Calculated properties

SiOCH, modeled as methylated amorphous SiO2 with 2.8 Si-CH3 and 1.4 OH per nm², bis(ethylcyclopentadienyl)ruthenium adsorbed on a full inhibitor layer of pivalic acid (bound by tBuCOOH + OH* → C5H9O2* + H2O; 0.7 per nm²), 1.45 nm² supercell; rev-vdW-DF2//r2SCAN+rVV10 (remark: not checked against measurements; one patch of a glass that a learned potential made; the slab may have a lower form); E_ads of the molecule (negative = bound) -0.69 eV